Computed values

Compound	Space group	System	Method	Remark	Result
amorphous InGaZnO4 with a low mass density of 4.75 g cm⁻³	-	hydroxyl's O at interstitial H (charge +1)	LAK with a full core hole on r2SCAN geometries	such values missed their lab check; a learned potential made the glass; some sites aren't minima in HSE06; some sites include a lasting rearrangement of the glass	centre of gravity of the oxygen K-edge absorption spectrum over 528–548 eV, with 1 eV broadening and calibration to the measured peak of ZnO, averaged across 33 sites 539.20 eV; min E_centroid across 33 sites for O K-edge XAS (528–548 eV, 1 eV broadening, calibrated on the measured ZnO peak) 538.58 eV; highest of 33 site-resolved oxygen K-edge absorption centroids (taken from 528 to 548 eV, spectra broadened by 1 eV and calibrated to the experimental ZnO peak) 539.73 eV; site-to-site variation (1σ) in the O K-edge XAS centroid energy across 33 sites 0.29 eV; O K-edge XAS centroid (528–548 eV, 1 eV broadening, calibrated to the measured ZnO peak), averaged over the 4 sites bonded to 1 Ga and 1 Zn 539.25 eV; normalized first moment of the O K-edge absorption spectrum over 528–548 eV (1 eV broadening, calibrated to the measured ZnO peak, 4-site average for O bound to 2 In) 539.00 eV
amorphous oxide with a metal composition of In:Ga:Zn = 3:2:1	-	O atom (bonded to 3 In and 1 Zn; 3.14 Å from the defect) at interstitial H (charge -1; as a hydroxyl; nearest metals Ga at 2.4 Å, Ga at 2.5 Å, In at 2.6 Å, In at 2.9 Å and Ga at 3.3 Å)	HSE06 on r2SCAN geometries	such values missed their lab check; a learned potential made the glass; metals trap two of the electrons, and in HSE06 such forms are almost never as stable as charge +1	¹⁷O quadrupole coupling constant (C_Q) -2.29 MHz
Cl-terminated Ge(100)-(2×1) (one Cl per dimer atom)	-	etch step (*Ge)GeCl3 + HF(g) → *GeH + GeCl3F(g) (HF breaking the last Ge-Ge back bond; once the site has reacted with 2 Cl2), 1.28 nm² surface cell	HSE06-D3(BJ)//r2SCAN+rVV10	not checked against measurements; includes the strain of a crowded layer	energy change on adsorption of the intact reactant (negative if bound) -0.27 eV
Ga-site vacancy close to the interface of Si3N4 on the polar Al0.25Ga0.75N faces	-	0.7 Å into the Al0.25Ga0.75N from interface 1, the metal face, (0001), of Al0.25Ga0.75N against Si3N4, at a site bonded to 4 N, Fermi level at the VBM of Al0.25Ga0.75N, against α-Ga	DFT-r2SCAN	one site in one model; not checked against measurements	formation energy, charge state 0 7.31 eV; formation energy, charge state -1 8.51 eV; formation energy, charge state -2 10.28 eV; formation energy, charge state -3 12.60 eV
surface reaction CH3CH(CH3)OH(ads) → CH3CH(CH2)OH(ads) + H(ads) on Cp-covered Mo(110) (2.3 Cp nm⁻²)	-	surface cell area 1.75 nm²	optB88-vdW//rev-vdW-DF2	the same calculation in rev-vdW-DF2 missed its lab check on clean surfaces' barriers; the clean surface's cell may differ in width	change in transition-state energy from the clean surface, with both energies relative to the gas 0.23 eV
gaseous Zn(acac)2	-	name: bis(acetylacetonato)zinc	binary-encounter-Bethe (BEB) theory on G0W0 levels//ωB97X-D3(BJ)	this method missed its lab check	total electron-impact ionization cross section at the peak 33.0 Å²
boron nitride	F-43m	Zn on the B site, charge +1, spin 1, about C3v symmetry, nucleus: Zn with 4 N at 1.79 to 1.83 Å, part of the defect, 1.83 Å from the atom with the most spin	PBEsol on HSE06 geometries	the isotropic part lacks core polarization	⁶⁷Zn Fermi contact parameter a -13.8 MHz; b(⁶⁷Zn) (hyperfine convention A∥ = a + 2b) -5.22 MHz
wurtzite AlN co-doped with Zn (8.33% of cation sites) and Sn (8.33% of cation sites)	-	zero pressure, single Al40Zn4Sn4N48 SQS realization, lowest switching path found with all atoms free to move independently, 48 f.u.	r2SCAN+rVV10	not checked against measurements	polarization switching barrier 93.4 meV per formula unit
α-cristobalite SiO2(101) with 4.9 NH2 per 100 Å²	-	etch step (*O)SiF3 + Cl2(g) → *OCl + SiClF3(g) (Cl2 breaking the last Si-O back bond; once the site has reacted with 2 HF), 1.63 nm² surface cell	transition-state theory on r2SCAN+rVV10	this method missed its lab check on barriers; a lower path may exist; the surface is metastable, as it has a lower form	base-10 logarithm of the reaction rate in s⁻¹ per unoccupied site, starting from the gaseous reactant at 1 Torr and 25 °C -43.6; base-10 logarithm of the reaction rate in s⁻¹ per unoccupied site, starting from the gaseous reactant at 1 Torr and 250 °C -24.1; base-10 logarithm of the reaction rate in s⁻¹ per unoccupied site, starting from the gaseous reactant at 1 Torr and 600 °C -13.6; log10 of the rate constant in s⁻¹ for reaction from the adsorbed state at 25 °C -41.7; log10 of the rate constant in s⁻¹ for reaction from the adsorbed state at 250 °C -18.6; log10 of the rate constant in s⁻¹ for reaction from the adsorbed state at 600 °C -6.3
bare Co(0001) surface	-	surface Co atom (bonded to 9 Co, and to 2 C and Ru of the adsorbate; 0.3 Å above the adsorbate-free surface's top heavy atom) beside intact adsorbed RuCp2, θ = 1.19 nm⁻²	RPBE ΔSCF on r2SCAN+rVV10 geometries	its lab check passed, but had no case like this; partly dissociated, with a bond stretched by over 18%; its calibration, in a metal, may not carry over; at best metastable, as a reacted form is lower; about the mean of a spin-split line	Co 2p3/2 core-level binding energy (CLBE, Fermi-level reference, aligned to one measured peak) 778.23 eV
additional C atom in a-Ir45Ta55	-	one cell, lowest-energy site, Ta neighbor distances 2.11, 2.14, 2.19, 2.22, 2.34, 2.42 Å, no zero-point correction	DFT-r2SCAN	not checked against measurements; a learned potential made the glass	solution energy per solute atom at the energetically preferred site, with respect to diamond -1.62 eV
a-GaZnO (Ga:Zn = 2:1)	-	O atom (neighbours Ga at 1.90 Å (which has 3 O), Zn at 1.99 Å (4 O), Ga at 2.14 Å (5 O), Zn at 2.15 Å (4 O); 5.56 Å from the defect) at an O vacancy holding one H (charge 0; as H on metal; the missing O was bonded to 2 Ga and 1 Zn; nearest metals Ga at 1.8 Å, Ga at 1.8 Å, Zn at 2.2 Å, Ga at 3.0 Å and Zn at 3.1 Å)	HSE06 on r2SCAN geometries	not checked against measurements; a learned potential made the glass; this form is never the stable one in HSE06	one-third of the trace of the ¹⁷O hyperfine tensor -48.2 MHz; ¹⁷O hyperfine principal value (smallest in magnitude) -38.0 MHz; intermediate-magnitude ¹⁷O A-tensor principal component -38.3 MHz; ¹⁷O hyperfine principal value (largest in magnitude) -68.2 MHz
Ni substituted at Al sites of the Al3Sc(111)/graphene bilayer coincidence interface	-	one solute atom per 0.87 nm², matched at 3:16 surface cells, rotated by 30°, graphene strained by 1.8% and 1.8%	r2SCAN+rVV10	not checked against measurements; an idealized interface, with no sites tried inside the graphene	E_seg at the most stable segregation site, relative to a substitutional site in bulk Al3Sc (negative if bound) 0.53 eV
Cu on the Si site at the (103)[010] symmetric tilt grain boundary in C11b WSi2	-	solute coverage of one atom per 1.00 nm²	DFT-PBEsol	not checked against measurements	free-surface minus interface segregation energy per solute atom (Rice-Wang, negative = embrittling), with the solute at its as-cleaved surface site 0.94 eV
substitutionally Si-doped InAlP2 (P-4m2, 6.25% of P sites, 1.4×10²¹ cm⁻³)	-	ordered alloy, periodically repeated neutral dopants, lattice constants fixed at the undoped r2SCAN values, no SOC	TASK on r2SCAN geometries	not checked against measurements	depth of the Fermi level below the VBM (pristine host, same hole density, compensating jellium) 0.303 eV
monoclinic HfO2	P21/c	Ba on Hf's site next to Sn on Hf's site, charge -1, spin 1/2, about C1 symmetry, nucleus: O with 1 O at 2.04 Å and 3 Hf at 2.11 to 2.23 Å, with the most spin	DFT-HSE06	-	smallest-magnitude principal value of the ¹⁷O hyperfine tensor 11.1 MHz; principal component of A(¹⁷O) with the second-largest magnitude 12.1 MHz; largest-magnitude principal value of the ¹⁷O hyperfine tensor -256 MHz; core contribution to the ¹⁷O Fermi contact term 76.7 MHz
wurtzite ZnO	P63mc	Ag on Zn's site next to N on O's site, charge +2, spin 1, about Cs symmetry, nucleus: Ag with 1 N at 2.13 Å and 2 O at 2.25 Å, part of the defect, 2.13 Å from the atom with the most spin	r2SCAN on HSE06 geometries	-	site spin magnetisation (Voronoi-cell integration) 0.159 electrons
Mo(CH3NCH2) adsorbed on Si-terminated Mo3Si(110) precovered with 17.7 Si per nm²	-	1.35 nm² cell	rev-vdW-DF2	the surface itself rearranges; the search may have missed a lower arrangement of the layer	length of the longest C-N bond within the adsorbed species 1.47 angstrom
amorphous In-Ga oxide (In:Ga = 1:2)	-	O atom (bonded to 1 In and 3 Ga at 1.91 to 2.16 Å), defect-free, quenched sample 5	DFT-r2SCAN	such values missed their lab check; a learned potential made the glass	¹⁷O quadrupole coupling constant (C_Q) -1.84 MHz; electric-field-gradient (EFG) asymmetry η 0.52
thermal ALD of HfSi on Si-terminated HfSi(210) (axes b < c < a) from Hf(N(CH3)2)3Cp, then SiHCl3, then H2	-	doses: 10 Pa for 2 s then 100 Pa for 10 s then 100 Pa for 10 s, with 5 s purges	a mean-field microkinetic model on rev-vdW-DF2 (worse than guessing on published processes)	this model missed its lab check; the model has no sink for the precursor's carbon, so any that stays limits growth; some by-products' volatility is assumed; no growth of HfSi, with solid HfN favoured; that may be false, as this functional puts deposition too far uphill	net number of Hf atoms deposited per unit area per cycle at 300 °C 0.00 atoms/nm²; net number of Si atoms deposited per unit area per cycle at 300 °C 0.00 atoms/nm²
Si_Al with added H near the a-Al2O3/a-InGaZnO4 interface	-	distance from interface 1 into the amorphous Al2O3: 0.9 Å	HISS	one site in one model; the passivant doesn't stay bonded at the defect; not checked against measurements	reaction energy of passivation with H2 as the atomic reservoir, E_F at midgap of amorphous InGaZnO4 (negative if exothermic) -2.05 eV
alpha-alumina	-	Zn-Mg pair (Zn_Al–Mg_Al), ground-state configuration in each charge state	DFT-HSE06	the supercell may bias an open shell's anisotropy; not checked against measurements	biaxial strain coefficient of the formation energy ((001) plane, tensile strain positive) in charge state -1, Fermi energy at the valence-band maximum -337 meV/%; strain derivative of the defect formation energy for uniaxial stress along [100] (tensile strain positive), charge state -1, E_F at the VBM, minimum over defect orientations -138 meV/%; maximum strain derivative of the defect formation energy over orientations, uniaxial tension along [100], charge state -1, Fermi level at the VBM -106 meV/%
CH3CHCH2N(CH3)CH3(ads) → CH3CHCH2(ads) + N(CH3)2(ads) on Al/Cu-terminated θ CuAl2(101)	-	-	RPBE//rev-vdW-DF2	-	activation energy from the adsorbed reactant 1.03 eV
N_O near the a-Al2O3/a-InGa3Zn2O8 interface	-	1.2 Å from interface 1 in a-Al2O3, coordinated by 2 Al and 1 Ga	DFT-HSE06	one site in one model; this method missed its lab check	isotropic 14N hyperfine parameter at the most spin-polarized atom in charge state +2 31.8 MHz